{"formula": "SrAg2GaSn", "sg": "Imm2", "xc": "LDA", "electronic density of states near the Fermi level (within about 0.2 eV) [states/eV per atom]": 0.488}
{"formula": "CaAg₂Zn₂(100) surface", "sg": "#139", "case": "6.2-Å-thick slab", "xc": "PBEsol", "electronic density of states near the Fermi level (within about 0.2 eV) [states/eV per atom]": 0.418}
{"formula": "Cu₃In(100) surface", "sg": "#139", "case": "5.7-Å-thick slab", "xc": "PBEsol", "remark": "doubtful", "electronic density of states near the Fermi level (within about 0.2 eV) [states/eV per atom]": 0.368}
{"formula": "Au₈Sn(001) surface", "sg": "#139", "case": "8.2-Å-thick slab", "xc": "HSE06", "remark": "doubtful", "electronic density of states near the Fermi level (within about 0.2 eV) [states/eV per atom]": 0.189}
{"formula": "SrCaAuAl(010) surface", "sg": "#38", "case": "8.7-Å-thick slab", "xc": "HSE06", "electronic density of states near the Fermi level (within about 0.2 eV) [states/eV per atom]": 0.631}
{"formula": "beta-plutonium sesquioxide", "xc": "HSE12s", "remark": "doubtful", "electronic density of states near the Fermi level (within about 0.2 eV) [states/eV per atom]": 0.465, "electron spin polarization in an energy window around EF [%]": 100}
{"formula": "LaCo2Ga5", "sg": "Immm", "case": "(100) surface, 9.9 Å film", "xc": "MS-B86bl", "electronic density of states near the Fermi level (within about 0.2 eV) [states/eV per atom]": 0.636}
{"formula": "BaCa₂Mg(110) surface", "sg": "#99", "case": "8.7-Å-thick slab", "xc": "PBEsol", "remark": "doubtful", "electronic density of states near the Fermi level (within about 0.2 eV) [states/eV per atom]": 1.430}